Simulation summary

| Formula | Case | Method | Remark | Result |
|---|---|---|---|---|
| amorphous SiO2 with 4.1 OH per nm² | reaction O-H* + HfI4 → O-HfI3* + HI at a full inhibitor layer of butylphosphonic acid (bound by BuPO3H2 + OH* → PC4H10O3* + H2O; 3.4 per nm²), 1.45 nm² cell | r2SCAN+rVV10 | an unconfirmed saddle; one patch of a glass that a learned potential made; the slab has a lower form | atoms-in-molecules (AIM) charge of the reacting O atom at the transition state -1.49 e; atoms-in-molecules (AIM) charge of the reacting H atom at the transition state 0.17 e; atoms-in-molecules (AIM) charge of the reacting Hf atom at the transition state 2.36 e; atoms-in-molecules (AIM) charge of the reacting I atom at the transition state -0.17 e |
| amorphous Al2O3 with 7.2 OH/nm² | reaction O-H* + MoO2Cl2 → O-MoO2Cl* + HCl at a full inhibitor layer of 2,2,6,6-tetramethyl-3,5-heptanedione (enol) (bound by Hthd + OH* → C11H19O2* + H2O; 1.8 per nm²), less one molecule per cell,, A = 1.11 nm² per cell | r2SCAN+rVV10 | one patch of a glass that a learned potential made; the slab has a lower form | atoms-in-molecules (AIM) charge of the reacting O atom at the transition state -1.25 e; atoms-in-molecules (AIM) charge of the reacting H atom at the transition state 0.53 e; atoms-in-molecules (AIM) charge of the reacting Mo atom at the transition state 2.58 e; atoms-in-molecules (AIM) charge of the reacting Cl atom at the transition state -0.64 e |